Simulation summary

Crystal & Symmetry & Method & Result \\
\hline
TlBiHgTe3 & Cmcm & r²SCAN+rVV10 & density ρ 8.44 g/cm³; energy above the convex hull of competing phases 21 meV atom⁻¹; E_coh per atom 2.46 eV/atom \\
TiCoB3 & Cmcm & DFT (r2SCAN) & density ρ 5.66 g/cm³; energy above the convex hull of competing phases 34 meV atom⁻¹; E_coh per atom 6.35 eV/atom; electronic DOS g(EF) 0.18 per eV per atom \\